Simulation summary

Within MACE-MPA-0 (machine-learned potential), Ti3SnO8 in R-3 (remark: doubtful: the cell and its end members may not have kept one structure) is found to have an energy of mixing from SnO2 and TiO2 in the Pa-3 structure of 9.589 meV/atom.